DFT results

[rev-vdW-DF2] atomic Cl on the Si-terminated C54-TiSi2(111) surface, axes a < b < c, 1.5 Cl atoms/nm², most stable site (remark: this method missed its lab check on pure metals; the clean surface is partly reconstructed): adsorption energy (Cl taken from gaseous HCl minus ½ H2, negative if exothermic) = -1.04 eV